Simulation summary

| crystal | space group | method | formation energy per atom [eV/atom] |
|---|---|---|---|
| La1 Pd2 Sn1 | P6₃/mmc, No. 194 | r2SCAN | -0.9 |
| Cd7 Sc1 | Cmcm, No. 63 | r2SCAN | -0.1 |
| Rb2VBrCl6 | C2 | r2SCAN+rVV10 | -1.7 |
| Co3 Ga5 | P4̄n2, No. 118 | r2SCAN | -0.1 |
| Au1 Rh5 Sc6 | Cmmm, No. 65 | r2SCAN | -1.0 |
| Ca1 La1 Si2 | Pmc2₁, No. 26 | r2SCAN | -0.7 |
| In1 La2 Ni4 Sn3 | P4̄m2, No. 115 | r2SCAN | -0.5 |
| Cl5 Ge1 Y1 | C2/c, No. 15 | r2SCAN+rVV10 | -1.9 |
| K2CeYO4 | P2/m | r2SCAN+U | -3.0 |
| ZrTi3Ir4 | P4/mmm | r2SCAN | -0.9 |
| Ti2VTe6 | C2/m | r2SCAN+rVV10 | -0.7 |
| K2BiAuCl6 | P1 | r2SCAN+rVV10 | -1.5 |
| F2 K2 O2 | P2₁/c, No. 14 | r2SCAN | -1.9 |
| C10H11N3O2S | Cc | r2SCAN+rVV10 | -0.2 |
| RbPtOsO6 | Imma | r2SCAN | -1.1 |
| Ti6ZnAl2 | C2/m | r2SCAN | -0.2 |
| K1 Na1 Te2 Zn1 | C2/c, No. 15 | r2SCAN+rVV10 | -0.9 |
| Bi1 K2 Pu1 S4 | P2/m, No. 10 | r2SCAN+rVV10 | -1.5 |
| Tl4OsO5 | I4 | r2SCAN+rVV10 | -0.9 |
| Ni9 V1 Zn2 | P4/mmm, No. 123 | r2SCAN | -0.2 |
| Ce1 Cs3 Pm3 S8 | R3̄m, No. 166 | r2SCAN+rVV10 | -2.1 |
| As1 S3 Sc6 Se2 | C2/m, No. 12 | r2SCAN | -1.9 |
| Ga2 Pd3 | I4/mmm, No. 139 | r2SCAN | -0.6 |
| Ir2 La8 Rh1 Ru1 | P2/m, No. 10 | r2SCAN | -0.6 |